Simulation summary

2H-MoSe₂, Ti_{Mo} defect; r2SCAN+rVV10 with HSE06 band edges (remark: a lower state may be missing; this method missed its lab check); highest stable charge state 0.00 e
polar orthorhombic ZrO₂ doped with 6.25% Al (cation-site basis) with both compensating (1.56%) and uncompensated (3.12%) vacancies on the O sites, stress-free, one Zr₃₀Al₂O₆₁ SQS, monodomain, 1 = long axis, 3 = polarization direction with fluorite as the nonpolar reference; GGA-PBEsol (remark: not checked against measurements); 33 component of the piezoelectric strain tensor d -2.4 pm/V; 31 component of the piezoelectric strain tensor d 0.3 pm/V; 32 component of the piezoelectric strain tensor d -2.6 pm/V; 15 component of the piezoelectric strain tensor d -1.3 pm/V; 24 component of the piezoelectric strain tensor d 15.4 pm/V; effective piezoelectric coefficient d33,f of a clamped film along c -3.29 pm/V
amorphous Si₃₆F₈O₆₈ representing fluorosilicate glass (SiOF) with 7 at.% F, one HF molecule, most stable site in a single supercell, center 2.54 Å from the nearest unperturbed host atom, shortest guest–host distance d(H–F) = 1.69 Å; PBE0-D3(BJ) on r2SCAN+rVV10 geometries (remark: not checked against measurements; the glass is a bond-switching model); incorporation energy relative to the isolated gas species (negative if bound) -0.36 eV
cuprite Cu₂O, Au_{Cu} defect; DD-RSH-CAM; distance between Au and its nearest neighbor O in the 0 charge state 2.01 Å; Au displacement from the ideal lattice site, charge state 0 0.00 Å
low-density amorphous InGaZnO₄ (4.75 g/cm³), O atom (bonded to 1 Ga and 2 Zn at 1.86 to 1.94 Å), sample 5, generated by quenching, no defect introduced; LAK on r2SCAN geometries (remark: such values missed their lab check; a learned potential made the glass); oxygen-17 quadrupolar coupling C_Q 3.09 MHz
reaction AlH2(Cp)* → AlH2* + (Cp)* on Al-terminated θ-CuAl2(001); rev-vdW-DF2 (remark: this method missed its lab check); transition-state energy relative to the adsorbed reactant 0.23 eV; transition-state energy relative to the gas-phase reactant -1.52 eV
a-SiO₂ slab with 4.1 surface OH per nm², reaction [C2F3O2]* + Ru(tmm)(CO)3 → [C2F3O2]Ru(tmm)(CO)2* + CO (Ru(tmm)(CO)3 = tricarbonyl(trimethylenemethane)ruthenium) at a full inhibitor layer of CF3COOH (bound by CF3COOH + OH* → C2O2F3* + H2O; 3.4 per nm²), 1.45 nm² supercell; r2SCAN+rVV10 (remark: an unconfirmed saddle; one patch of a glass that a learned potential made; the slab has a lower form); partial charge of the reacting O atom at the transition state from Bader analysis -1.19 e; partial charge of the reacting Ru atom at the transition state from Bader analysis 0.88 e; partial charge of the reacting C atom at the transition state from Bader analysis 1.15 e
amorphous GaZnO_x (Ga/Zn = 1/5), O atom (neighbours Ga at 1.91 Å (which has 3 O), Zn at 2.02 Å (4 O), Zn at 2.03 Å (4 O), Zn at 2.05 Å (4 O); 3.2 Å from the defect) at an O vacancy (charge +1; the missing O was bonded to 2 Ga and 1 Zn; nearest metals Ga at 1.6 Å, Zn at 1.8 Å, Ga at 2.1 Å, Zn at 3.4 Å and Zn at 3.4 Å); LAK on r2SCAN geometries (remark: not checked against measurements; a learned potential made the glass; this form is never the stable one in HSE06); ¹⁷O isotropic hyperfine coupling constant -42.3 MHz; principal ¹⁷O HFCC (smallest in magnitude) -31.0 MHz; ¹⁷O HFC tensor principal value of intermediate magnitude -31.2 MHz; ¹⁷O hyperfine coupling Azz (largest-magnitude principal value) -64.7 MHz
Zr(NEtMe)4 adsorbed on bare C54-TiSi2(001), coverage 0.64 per nm², intact; r2SCAN+rVV10 (remark: the thin slab distorts; the surface is metastable, as it has a lower form; a bond of the surface opens); shortest adsorbate–surface Zr–Si distance 2.70 Å; shortest adsorbate–surface N–Ti distance 2.16 Å; largest change in zirconium-nitrogen bond length on adsorption 0.250 Å; largest change in carbon-nitrogen bond length on adsorption 0.046 Å; largest change in carbon-hydrogen bond length on adsorption -0.015 Å
orthorhombic Lu₃BC₃ (space group Cmcm), relaxed using the r2SCAN functional, a the shortest axis and c the longest; r2SCAN + Boltzmann transport with a constant mean free path (remark: this method missed its lab check; the bands' parts of the mean Hall coefficient nearly cancel, so unequal scattering could change even its sign); 295 K Hall concentration (unsigned, from the mean Hall coefficient) 1.40 ×10²² cm⁻³; Hall mobility per nm of mean free path at 295 K 0.820 cm²/Vs
gas-phase dissociative ionization e⁻ + PH2(NHtBu) → PH2⁺ + NHtBu + 2 e⁻; r2SCAN-D4//ωB97X-D3(BJ) (remark: not checked against measurements); thermochemical onset at 0 K 12.92 eV
gaseous InBr3, name: indium tribromide; ωB97M-V//ωB97X-D3(BJ); Br 4p character of the orbital vacated on vertical ionization 99 %; RMS radius of the vertically ionized orbital 1.8 Å
Ir (space group Fm-3m), under a constant hydrostatic pressure of 8 GPa, in tension along [111], other stresses relaxed, stress and strain counted from the hydrostatic state; r²SCAN (remark: past the first instability in r2SCAN); smallest iridium–iridium separation at maximum stress between atoms that were neighbours at zero strain 2.63 Å; longest Ir–Ir bond length at peak stress (bonds as defined in the unstrained crystal) 3.00 Å
H-saturated Si₀.₅Ge₀.₅(100)-(2×1) with one H per dimerized surface atom, band of the Ge-H stretch of GeH bonded to Ge and two Si (one mode per cell) at the reacting site before the step Si-H* + MoO2Cl2 → Si-MoO2Cl* + HCl, cell area 1.2 nm²; rev-vdW-DF2 (remark: one random arrangement of the alloy); mean bond distance of the stretching bonds 1.555 Å
amorphous InGaO_x (In/Ga = 1/1), Ga atom (bonded to 4 O at 1.81 to 1.87 Å), sample 1, generated by quenching, no defect introduced; r2SCAN with semicore states (remark: such values missed their lab check; a learned potential made the glass); ⁷¹Ga QCC (C_Q) 13.8 MHz
the gas-phase dissociative electron attachment e⁻ + GeHI → GeI⁻ + H; CCSD(T)//ωB97X-D3(BJ) (remark: not checked against measurements); thermochemical onset at 0 K 1.22 eV
AlH2(N(CH3)3) adsorbed on Al-terminated γ-TiAl(110); r2SCAN+rVV10//rev-vdW-DF2 (remark: the same calculation in rev-vdW-DF2 missed its lab check; the slab's lower magnetic state isn't used); E_f (vs. Al(s), CH₄(g), NH₃(g), H₂(g)) 1.10 eV
Si at a Σ = 7 (0001) twist boundary in hcp Ru, solute concentration at the boundary of 1 atom/1.33 nm²; GGA-PBEsol (remark: only its sign in r2SCAN was checked against measurements); ΔW_sep per solute atom (Rice-Wang), solute at the most stable site of either fracture surface, negative for embrittlement -0.55 eV
aqueous cleavage of the Si-O bond of SiH(OH)2-OSiH3 (a cluster model of hydrogen silsesquioxane) by acid hydrolysis with H3O⁺, explicit solvation by 3 further H2O, 1 mol dm⁻³ etchant, by an associative mechanism; ωB97M-V/SMD//B3LYP-D4 (remark: this method missed its lab check; probably too high, as the hydronium must stay beside the bond); gas-phase electronic contribution to ΔG‡ at 25 °C -2.3 kJ mol⁻¹; continuum solvation correction ΔΔG_solv to the free-energy barrier at 25 °C 17.8 kJ mol⁻¹; zero-point energy contribution to the Gibbs free energy of activation at 25 °C 9.3 kJ mol⁻¹; thermal contribution to the activation enthalpy (excluding zero-point energy) at 25 °C -5.7 kJ mol⁻¹; entropic contribution (−TΔS‡) to the Gibbs free energy of activation at 25 °C 64.9 kJ mol⁻¹
monoclinic HfO₂, V_{O}–La_{Hf} center, O site in a shell of 3 Hf, mean radius 2.08 Å, charge states 0 and -1 with net moments of 1 μB and 0 μB respectively; DD-r2SCAN (remark: the host also self-traps holes; such values missed their lab check); vertical transition energy for radiative hole capture, initial charge state -1 4.14 eV; vertical valence-band-to-defect transition energy, initial charge 0 6.05 eV
clean (110) surface of tungsten, tetrakis(dimethylamido)hafnium adsorbed on a full inhibitor layer of butyl(dimethylamino)dimethylsilane (bound by SiMe2(nBu)(NMe2) → SiC8H20N* + ½ H2; 2.0 per nm²), less one molecule per cell,, 1.48 nm² supercell; r2SCAN+rVV10 (remark: not checked against measurements); adsorption energy for molecular (undissociated) adsorption, negative if favorable -0.87 eV
O out-diffusion at the Rh(111) surface, least strongly bound atom of the O adlayer (5.3 nm⁻², 3 per cell), from its lowest-energy site within 2.15 Å below the surface to its lowest-energy adsorption site, other adatoms remaining on the surface; RPBE on rescaled rev-vdW-DF2 geometries (remark: not checked against measurements); overall energy barrier without zero-point correction 0.04 eV
gaseous NbF2Cl2⁻, triplet, anion of: dichlorodifluoroniobium; ωB97X-D3(BJ) (remark: a ground state's spin is unsure); ZPVE 0.141 eV; smallest harmonic wavenumber 58 cm^-1; max. harmonic vib. freq. 577 cm^-1
dissociative attachment of an electron to an isolated AlBr₃(thf) molecule to give AlBr₂(thf) and an atomic bromine anion, thf: tetrahydrofuran; r2SCAN-D4//ωB97X-D3(BJ) (remark: not checked against measurements); thermochemical onset at 0 K 1.18 eV
4H-SiC, V_{C}–Al_{Si} center, 4H polytype, charge 0, spin 1/2, on the hexagonal site of C and the quasi-cubic site of Si, about Cs symmetry, nucleus: Si with 4 C at 1.88 to 1.89 Å, 6.27 Å from the atom with the most spin, mean of 2 alike; PBEsol on HSE06 geometries (remark: the isotropic part lacks core polarization); ²⁹Si Fermi contact term -15.6 MHz; ²⁹Si anisotropic HFCC A_aniso (A∥ = A_iso + 2A_aniso) -1.04 MHz
1T-TiSe₂ (space group P-3m1), geometry optimized at the r²SCAN level; r2SCAN+SOC (remark: without dispersion, so weakly bound layers or chains may lie too far apart; it has a gap, or nearly one, in some functional, so may be no metal; the lattice has imaginary phonons at 295 K in one or more functionals); G/A (ballistic) across (0001) 0.0320 ×10¹⁵ S/m²; G/A (ballistic) across (10-10) 0.0990 ×10¹⁵ S/m²; G/A (ballistic) across (11-20) 0.100 ×10¹⁵ S/m²; G/A (ballistic) across (10-11) 0.0915 ×10¹⁵ S/m²
surface-bound SiCl₃I on silicon-terminated TaSi₂(10-12); optB88-vdW//rev-vdW-DF2 (remark: the same calculation in rev-vdW-DF2 missed its lab check on binding energies); Gibbs adsorption energy within the harmonic approximation at 200 °C and 10 Pa 0.68 eV; Gibbs adsorption energy within the harmonic approximation at 300 °C and 10 Pa 0.93 eV; Gibbs adsorption energy within the harmonic approximation at 400 °C and 10 Pa 1.18 eV
amorphous GaZnO_x (Ga/Zn = 1/1), O atom (bonded to 1 Ga and 3 Zn; 3.50 Å from the defect) at an O vacancy (charge 0; the missing O was bonded to 2 Ga and 2 Zn; nearest metals Zn at 1.7 Å, Ga at 1.8 Å, Ga at 1.8 Å, Zn at 2.6 Å and Zn at 3.1 Å); HSE06 on r2SCAN geometries (remark: such values missed their lab check; a learned potential made the glass); oxygen-17 quadrupolar coupling C_Q 2.17 MHz
tetragonal Al₃Ta (space group I4/mmm), Ta_Al antisite paired with an Al interstitial, most stable of the geometries considered, tetragonal D0_22 (tI8) lattice; r2SCAN + dilute-defect thermodynamics (remark: not checked against measurements); effective formation energy at 300 °C in the stoichiometric crystal 6.10 eV; effective formation energy at 300 °C with 0.2 at.% excess Al 7.50 eV; effective formation energy at 300 °C with 0.2 at.% excess Ta 5.04 eV
amorphous Ta2O5, reaction Ta-O + H2 → Ta-H + H-O of one molecule with one Ta-O bond, at one 2.02 Å bond picked as typical, with the attacked Ta bonded to 6 O, and the leaving O to 2 Ta at an angle of 167° to the bond; r2SCAN on r2SCAN+rVV10 geometries (remark: barely checked against measurements; a learned potential made the glass; probably about 0.2 eV too low, to judge by coupled cluster on molecules; the search is unsure in glasses with a metal; reducing the cations instead may be far more favourable; the attacked bond doesn't fully break; a higher saddle may lie on the way); transition-state energy relative to the gas-phase molecule and pristine glass 2.46 eV; activation energy Ea from the lowest-energy pre-reaction state at the bond 2.39 eV
orthorhombic Si₂N₂O (space group Cmc2₁), Ge_{Si} defect, charge -1, spin 1/2, about C1 symmetry, nucleus: Ge with 1 O at 1.89 Å and 3 N at 1.89 to 1.95 Å, part of the defect and with the most spin; HSE (remark: this charge is never the stable one; the isotropic part lacks core polarization); ⁷³Ge isotropic HF parameter a -769 MHz; b(⁷³Ge) (hyperfine tensor with A∥ = a + 2b) -11.1 MHz
bare MgO(100) surface, surface Mg atom (bonded to 5 O, and to Cl of the adsorbate; level with the adsorbate-free surface's top heavy atom) beside intact adsorbed SiMe3Cl, surface coverage 0.71 nm⁻²; PBEsol ΔSCF on r2SCAN+rVV10 geometries (remark: its lab check passed, but had no case like this; its calibration, in a metal, may not carry over; at best metastable, as a reacted form is lower); Mg 2p3/2 binding energy (referenced to the vacuum level of the adsorbate-free surface, calibrated to one measured line) 53.61 eV